H3PO4 attack on an YCl2(H2O)-OY(OH)2(H2O) cluster representing Y2O3 with Y–O bond rupture in aqueous medium (plus 3 explicit H2O, etchant conc. 1 M, route beginning with attachment of the incoming group to the metal) was studied in ωB97M-V/SMD//B3LYP-D4 (remark: this method missed its lab check; the metal has fewer neighbors than in many solids, so may react far more easily than its film; the metal may hold too few waters; ωB97M-V's barriers on metals are below measured ones; forms with a further bridge, which can be much lower, were left out), where its gas-phase electronic contribution to the activation free energy at 25 °C equals 47.5 kJ/mol, its solvation part of ΔG_act (continuum model, T = 25 °C) equals 2.7 kJ/mol, its zero-point energy contribution to the Gibbs free energy of activation at 25 °C equals -3.6 kJ/mol, its thermal enthalpy contribution to the Gibbs free energy of activation at 25 °C equals -4.0 kJ/mol and its ΔG‡ − ΔH‡ at 25 °C (entropic term, −TΔS‡) equals 7.4 kJ/mol. w-Zn0.67Mg0.33O with Li at 8.33% of the metal sites and charge-balancing vacancies at 4.17% of the O sites (σ = 0, Zn28Mg16Li4O46 SQS (one configuration), homogeneous P reversal, wurtzite → h-BN-like → inverted wurtzite) was studied in GGA-PBEsol (remark: the same calculation in r2SCAN+rVV10 missed its lab check; real films switch at far lower fields), where its intrinsic coercive field from the maximum slope of the switching path, forward equals 10.9 MV/cm and its intrinsic coercive field from the maximum slope of the switching path, backward equals 9.1 MV/cm.